{"compound": "In3GaSe2S2", "space_group": "Pm", "method": "r2SCAN+D3(BJ)", "lattice constant a [Å]": 6.716, "lattice constant b [Å]": 3.869, "lattice constant c [Å]": 16.42}
{"compound": "SnAs4S7", "space_group": "Cm", "method": "PBEsol", "density [g/cm³]": 4.108, "mean distance to the nearest neighbour [Å]": 2.417, "lattice constant a [Å]": 13.22, "lattice constant b [Å]": 3.624, "lattice constant c [Å]": 11.36, "β of the conventional cell [°]": 107.2}
{"compound": "CaCu4Al8", "space_group": "C2/m", "system": "Pb_Al defect (14-fold site), 1-in-16 replacement", "method": "r2SCAN+SOC", "density of states within about 0.4 eV of the Fermi level [states/eV per atom]": 0.234}
{"compound": "Ag5Sn", "space_group": "C2/m", "method": "WC", "volume [Å³/atom]": 17.7}
{"compound": "Ba8Sb4OH2", "space_group": "I4/mmm", "system": "V_H⁰ defect, 30-site supercell", "method": "TPSSh", "calculated widest gap near the Fermi level [eV]": 0.512, "calculated gap between filled and empty levels [eV]": 0.437, "net spin moment of the cell [μB]": 1, "largest spin moment on one atom [μB]": 0.032}
{"compound": "L12 FePd3", "space_group": "Pm-3m", "system": "Ni substituting for Fe, 1 in 8", "method": "PBEsol", "density of states within about 0.4 eV of the Fermi level [states/eV per atom]": 1.062, "spin polarisation near the Fermi level [%]": -42.80, "net spin moment of the cell [μB]": 30.62, "largest spin moment on one atom [μB]": 3.310}
{"compound": "CrRhPtPd", "space_group": "P4mm", "system": "Mn_Cr defect, 1-in-8 replacement", "method": "PBEsol", "density of states within about 0.4 eV of the Fermi level [states/eV per atom]": 0.955, "spin polarisation near the Fermi level [%]": -1.78, "net spin moment of the cell [μB]": 0.771, "largest spin moment on one atom [μB]": 2.571}
{"compound": "MgGaAs (001) surface", "space_group": "C2", "system": "7.5 Å thick", "method": "r2SCAN+D3(BJ)-ATM", "density of states within about 0.2 eV of the Fermi level [states/eV per atom]": 0.050}
{"compound": "A15 Mo3Al", "space_group": "Pm-3n", "system": "As substituting for Mo, 1 in 24", "method": "PBEsol", "density of states within about 0.4 eV of the Fermi level [states/eV per atom]": 0.514}
{"compound": "Sc3GaAl4N8", "space_group": "Cm", "system": "Ti_Sc defect (site 1 of 3), 1-in-6 replacement", "method": "PBEsol", "net spin moment of the cell [μB]": 0.972, "largest spin moment on one atom [μB]": 0.438}
{"compound": "WNi2 (110) surface", "space_group": "Immm", "system": "10.6 Å thick", "method": "HSE06", "density of states within about 0.2 eV of the Fermi level [states/eV per atom]": 0.447}
{"compound": "Sc2Rh4Pt2B", "space_group": "I4/mmm", "system": "neutral Rh-on-Pt antisite, 36-atom cell, from the pure elements", "method": "PBEsol", "defect formation energy [eV]": 0.51}
{"compound": "SrNiAl2", "space_group": "R-3m", "method": "MACE-MPA-0 (machine-learned potential)", "remark": "without LO-TO splitting", "top optical phonon [cm-1]": 334}
{"compound": "Sc4HfAl2", "space_group": "R-3m", "system": "(10-11) surface, 4.1 Å film", "method": "r2SCAN", "surface energy [J/m2]": 1.58}
{"compound": "Zr2Fe3Ge", "space_group": "P63/mmc", "method": "HSE06", "density of states within about 0.4 eV of the Fermi level [states/eV per atom]": 0.454, "spin polarisation near the Fermi level [%]": -18.70, "largest spin moment on one atom [μB]": 2.857}
{"compound": "LaZnAl", "space_group": "Pnma", "system": "(010) surface, 9.3 Å film", "method": "HSE06", "density of states within about 0.2 eV of the Fermi level [states/eV per atom]": 0.427}
{"compound": "Fe3Al", "space_group": "Fm-3m", "system": "Sc substituting for Fe (next to 4 Al and 4 Fe), 1 in 24", "method": "SevenNet-0 (machine-learned potential)", "substitution energy [eV]": 0.43}
{"compound": "UCuGe", "space_group": "P-6m2", "method": "HSE06", "density of states within about 0.2 eV of the Fermi level [states/eV per atom]": 0.330, "spin polarisation near the Fermi level [%]": -22.70, "largest spin moment on one atom [μB]": 2.192}
{"compound": "Ba3ScTi2O9", "space_group": "P-3m1", "method": "r2SCAN", "energy of formation [eV/atom]": -3.32}
{"compound": "Ca2MnBr6", "system": "sheet", "method": "r2SCAN", "lattice constant a [Å]": 4.112, "lattice constant b [Å]": 21.44, "height between the outermost atoms [Å]": 3.194}
{"compound": "La8PdSn2 (001) surface", "space_group": "C2/m", "system": "6.4 Å thick", "method": "AM05", "calculated band gap [eV]": 0.00}
{"compound": "Li2PbSnS2Se2", "space_group": "C2", "system": "Te substituting for S, 1 in 8", "method": "HSE06", "calculated widest gap near the Fermi level [eV]": 2.339, "calculated gap between filled and empty levels [eV]": 2.339}
{"compound": "Ca2C2At (010) surface", "space_group": "C2/c", "system": "8.5 Å thick", "method": "SG4", "density of states within about 0.2 eV of the Fermi level [states/eV per atom]": 0.299}
{"compound": "Tl2Cu2SnSe4", "space_group": "Fmm2", "system": "(110) surface, 16.0 Å film", "method": "SOGGA", "remark": "doubtful: the cells may differ in a second way, such as a distortion that only some of them made, so their differences needn't come from the stated change", "electron affinity [eV]": 4.45}